Simulation summary

According to PBEsol on HSE06 geometries, a pair made of a C dopant on a B site and a vacancy on the B sublattice in c-BN (defect charge 0, total spin 1, approximate point group Cs) has a total boron spin population of 0.04 electrons, a total carbon spin population of 0.00 electrons and a total nitrogen spin population of 1.96 electrons.